Computed values

rev-vdW-DF2 run on Ru(0001) covered by a quarter monolayer of hcp-hollow O in a (2×2) structure, band of the antisymmetric C-H stretch of CH3 bonded to C (mixed with the antisymmetric C-H stretch of CH2 bonded to C and Zn; the lower in wavenumber of 2 such; 3 modes per cell) at the reacting site after the step ZnEt2 → ZnEt* + Et*, simulation cell of 1.0 nm² (remark: not checked against measurements; the product may have lower forms) finished: infrared intensity (per cell, field normal to the surface) = 16 km/mol
one-shot HSE06 on r2SCAN+rVV10 orbitals and geometries run on isolated TiO2(101) slab of 6 cation layers cleaved from bulk anatase (I41/amd), 2×1 supercell, non-passivated, 2 Lu_Ti and 1 V_O in each 39 Å² cell, dopants placed in the interior (middle) layers (remark: not checked against measurements; one-shot gaps come out too wide in this compound; the k-mesh can miss a band edge; 4f levels left out) finished: electron affinity (face with the higher vacuum level) = 4.36 eV, electron affinity (face with the lower vacuum level) = 3.87 eV, calculated band gap (counting any surface states) = 4.1 eV
DFT (LDA) run on α-In2Se3-type single layer of GaInSe2Te whose five atomic planes run Se, Ga, Te, In, Se from the bottom up, relaxation started from the polar configuration with the tetrahedral metal site below the octahedral one (remark: not checked against measurements; rough, as the gap is nearly or fully closed; another form is lower than the polar one) finished: thickness between its outer atomic planes = 6.78 Å, height of the middle anion above the metals' mean = 0.320 Å, out-of-plane 2D polarization (positive upward) = -8.85 pC/m, electrostatic potential step (vacuum above minus below) = -0.999 V
DD-RSH-CAM run on MgZn3Se4 [No. 215], palladium interstitial defect (Pd_i), atomically ordered alloy (remark: a lower state may be missing; this method missed its lab check on levels) finished: zero phonon line (electron capture at charge +1) = 2.06 eV, relaxation energy (electron capture at charge +1) = 0.70 eV, emission peak if radiative (electron capture at charge +1) = 1.37 eV, emission width at 300 K (electron capture at charge +1) = 0.45 eV
DFT (r2SCAN) run on amorphous In-Ga-Zn-O (In:Ga:Zn = 1:1:2), O atom (bonded to 2 In and 2 Zn; 3.18 Å from the defect) at an O vacancy holding one H (charge +1; as H on metal; the missing O was bonded to 2 In and 2 Zn; nearest metals Zn at 1.7 Å, In at 2.2 Å, In at 2.5 Å, Zn at 2.7 Å and Ga at 3.2 Å) (remark: not checked against measurements; a learned potential made the glass; without the cell's charged background, about 0.2 eV higher per unit of positive charge; with the core hole its sign may differ) finished: initial-state O 1s binding-energy shift (relative to its element's mean in the defect-free film) = -0.36 eV, initial-state O 1s binding-energy shift (relative to the same atom without the defect) = -0.32 eV
harmonic transition-state theory on optB88-vdW//rev-vdW-DF2 run on dissociation of adsorbed SiH3Cl into adsorbed SiH3 and adsorbed Cl on Ni-terminated δ-Ni2Si(100), axes ordered b < a < c, at a CH2CHCH2 precoverage of 2.9 nm⁻², A = 1.05 nm² (remark: the same calculation in rev-vdW-DF2 missed its lab check on clean surfaces' barriers; the barrier may be too high, as the path starts above the reactants' lowest state; the layer rearranges into a higher form than its reference, and a lower one may exist; the barrier may be too low, as DFT didn't follow the whole path) finished: log10 of the reaction probability per collision from the gas (300 °C, if the layer doesn't block it) = -3.2
r2SCAN molecular dynamics run on a-Al2O3 with F (reconstructed), recoil ejection of Al from the surface, out-of-plane outward kick to Al, recoil energy 20.64 eV, surface bonds 3 Al-O and 1 Al-F, 2.74 Å below the highest atom, 1.11 nm² cell, T 0 K, one MD run (remark: a learned potential made the glass) finished: magnetic moment within the Al's atomic spheres (at 4.5 fs) = 0.00 μB, magnetic moment within the Al's atomic spheres (at 9.26 fs) = 0.00 μB, magnetic moment within the Al's atomic spheres (at 13.56 fs) = 0.17 μB, magnetic moment within the Al's atomic spheres (at 19.34 fs) = 0.25 μB, magnetic moment within the Al's atomic spheres (at 26.11 fs) = 0.07 μB, magnetic moment within the Al's atomic spheres (at 32.48 fs) = 0.00 μB
optB86b-vdW on r2SCAN geometries run on TiTaN2 [I41/amd], In on Ti's site, an ordered alloy (remark: not checked against measurements) finished: solution energy (against bulk In and bulk Ti) = 5.90 eV